Q: What does r2SCAN give for Ga$_3$NP$_2$ (I$\bar{4}$m2) (-1% uniaxial strain along [001])?
A: The lattice constant a is 3.663 Å, the lattice constant c is 15.11 Å, the density is 4.673 g/cm³, the mean distance to the nearest neighbour is 2.190 Å, the shortest distance from N to its first shell of neighbours is 2.074 Å and the longest distance from N to its first shell of neighbours is 2.074 Å.

Task: estimate the HSE06 result for CuGePS (R3m).
Answer: calculated smallest direct gap 0.651 eV

Task: estimate the r2SCAN result for LaSnN (P4/nmm) (remark: doubtful).
Answer: resistivity from phonons at 300 K (in the basal plane) 42.59 μΩ cm, resistivity from phonons at 300 K (along c) 826.1 μΩ cm, electron-phonon coupling constant λ 0.868 and electrons' mean free path at 300 K 2.381 nm

Q: What does MACE-MPA-0 (machine-learned potential) give for Ga3AlAs4 (Amm2)?
A: The volume is 24 Å³ per atom.

Q: What does LAK give for TiAs (P6$_3$/mmc) (+4.5% uniaxial strain along [11-20])?
A: The density of states within about 0.2 eV of the Fermi level is 0.491 states/eV per atom, the energy relative to the unstrained cell is 16.57 meV/atom and the uniaxial stress, positive in tension is 6.045 GPa.

Task: estimate the PBEsol result for NbCo$_3$Si$_4$ (R3).
Answer: volume 12 Å³ per atom

Task: estimate the PET-OMAD-S (machine-learned potential) result for In$_2$AlNP$_2$ (I$\bar{4}$m2).
Answer: bulk modulus 88 GPa

Task: estimate the AM05 result for LaInSe$_2$ (R3m) (remark: doubtful: it includes the strain energy of another functional's geometry).
Answer: formation energy -1.3 eV per atom